## Y3Fe2CoNi6 (R-3m)
r2SCAN meta-GGA results
unscreened plasma frequency: 2.65 eV
vF,rms: 2.59 ×10⁵ m/s
ρ0 × λ: 21.9 ×10⁻¹⁶ Ω m²
lowest Drude plasma frequency: 2.38 eV
ħω_p (max): 3.12 eV
resistivity–mean free path product along the best axis: 15.1 ×10⁻¹⁶ Ω m²

## La4PdN2 (Cmcm)
r2SCAN meta-GGA results
unscreened plasma frequency: 1.58 eV
vF,rms: 2.23 ×10⁵ m/s
ρ0 × λ: 47.9 ×10⁻¹⁶ Ω m²
lowest Drude plasma frequency: 1.09 eV
ħω_p (max): 2.23 eV
resistivity–mean free path product along the best axis: 25.0 ×10⁻¹⁶ Ω m²

## ordered Ba0.5Ca0.5Al (C2/m)
r2SCAN meta-GGA results
unscreened plasma frequency: 1.24 eV
vF,rms: 2.77 ×10⁵ m/s
ρ0 × λ: 95.8 ×10⁻¹⁶ Ω m²
lowest Drude plasma frequency: 0.99 eV
ħω_p (max): 1.48 eV
resistivity–mean free path product along the best axis: 71.3 ×10⁻¹⁶ Ω m²

## SnAl2Ca5 (I4/mcm)
r2SCAN meta-GGA results
unscreened plasma frequency: 1.28 eV
vF,rms: 2.35 ×10⁵ m/s
ρ0 × λ: 80.0 ×10⁻¹⁶ Ω m²
lowest Drude plasma frequency: 1.20 eV
ħω_p (max): 1.32 eV
resistivity–mean free path product along the best axis: 76.1 ×10⁻¹⁶ Ω m²

## Nb2CuSe4S2 (C2/m)
r2SCAN+rVV10 results
unscreened plasma frequency: 1.75 eV
vF,rms: 2.77 ×10⁵ m/s
ρ0 × λ: 62.3 ×10⁻¹⁶ Ω m²
lowest Drude plasma frequency: 0.45 eV
ħω_p (max): 2.84 eV
resistivity–mean free path product along the best axis: 27.9 ×10⁻¹⁶ Ω m²

## MgZr2C (R3m)
r2SCAN meta-GGA results
unscreened plasma frequency: 2.85 eV
vF,rms: 3.67 ×10⁵ m/s
ρ0 × λ: 24.9 ×10⁻¹⁶ Ω m²
lowest Drude plasma frequency: 1.43 eV
ħω_p (max): 3.34 eV
resistivity–mean free path product along the best axis: 19.1 ×10⁻¹⁶ Ω m²

## Ba3Sr2Pt2 (C2/m)
r2SCAN meta-GGA results
unscreened plasma frequency: 1.98 eV
vF,rms: 3.66 ×10⁵ m/s
ρ0 × λ: 48.5 ×10⁻¹⁶ Ω m²
lowest Drude plasma frequency: 1.70 eV
ħω_p (max): 2.25 eV
resistivity–mean free path product along the best axis: 38.1 ×10⁻¹⁶ Ω m²

## AuSrBa (C2/m)
r2SCAN+rVV10 results
unscreened plasma frequency: 1.13 eV
vF,rms: 2.06 ×10⁵ m/s
ρ0 × λ: 86.9 ×10⁻¹⁶ Ω m²
lowest Drude plasma frequency: 0.85 eV
ħω_p (max): 1.26 eV
resistivity–mean free path product along the best axis: 73.0 ×10⁻¹⁶ Ω m²

## Ti4VZn5 (Pmmm)
r2SCAN meta-GGA results
unscreened plasma frequency: 3.10 eV
vF,rms: 3.24 ×10⁵ m/s
ρ0 × λ: 18.8 ×10⁻¹⁶ Ω m²
lowest Drude plasma frequency: 2.91 eV
ħω_p (max): 3.44 eV
resistivity–mean free path product along the best axis: 16.3 ×10⁻¹⁶ Ω m²

## YLa2Sr (R-3m)
r2SCAN meta-GGA results
unscreened plasma frequency: 2.22 eV
vF,rms: 2.64 ×10⁵ m/s
ρ0 × λ: 29.1 ×10⁻¹⁶ Ω m²
lowest Drude plasma frequency: 2.15 eV
ħω_p (max): 2.34 eV
resistivity–mean free path product along the best axis: 28.9 ×10⁻¹⁶ Ω m²

## Ag2IrLa4 (C2/m)
r2SCAN meta-GGA results
unscreened plasma frequency: 2.21 eV
vF,rms: 2.62 ×10⁵ m/s
ρ0 × λ: 28.6 ×10⁻¹⁶ Ω m²
lowest Drude plasma frequency: 1.96 eV
ħω_p (max): 2.34 eV
resistivity–mean free path product along the best axis: 25.7 ×10⁻¹⁶ Ω m²

## Co7Y2 (R-3m)
r2SCAN meta-GGA results
unscreened plasma frequency: 3.04 eV
vF,rms: 2.65 ×10⁵ m/s
ρ0 × λ: 17.6 ×10⁻¹⁶ Ω m²
lowest Drude plasma frequency: 2.98 eV
ħω_p (max): 3.16 eV
resistivity–mean free path product along the best axis: 17.1 ×10⁻¹⁶ Ω m²

## Ba8Pt3S (R-3m)
r2SCAN+rVV10 results
unscreened plasma frequency: 1.93 eV
vF,rms: 3.26 ×10⁵ m/s
ρ0 × λ: 44.6 ×10⁻¹⁶ Ω m²
lowest Drude plasma frequency: 1.93 eV
ħω_p (max): 1.94 eV
resistivity–mean free path product along the best axis: 43.2 ×10⁻¹⁶ Ω m²

## Sr4Mg (I4/m)
r2SCAN meta-GGA results
unscreened plasma frequency: 2.43 eV
vF,rms: 3.19 ×10⁵ m/s
ρ0 × λ: 30.3 ×10⁻¹⁶ Ω m²
lowest Drude plasma frequency: 2.31 eV
ħω_p (max): 2.66 eV
resistivity–mean free path product along the best axis: 25.8 ×10⁻¹⁶ Ω m²

## Sr4S3 (R-3m)
r2SCAN+rVV10 results
unscreened plasma frequency: 1.33 eV
vF,rms: 3.35 ×10⁵ m/s
ρ0 × λ: 102 ×10⁻¹⁶ Ω m²
lowest Drude plasma frequency: 0.70 eV
ħω_p (max): 1.55 eV
resistivity–mean free path product along the best axis: 79.0 ×10⁻¹⁶ Ω m²

## CuCa2 (C2/m)
r2SCAN meta-GGA results
unscreened plasma frequency: 2.97 eV
vF,rms: 3.93 ×10⁵ m/s
ρ0 × λ: 23.7 ×10⁻¹⁶ Ω m²
lowest Drude plasma frequency: 2.56 eV
ħω_p (max): 3.27 eV
resistivity–mean free path product along the best axis: 20.7 ×10⁻¹⁶ Ω m²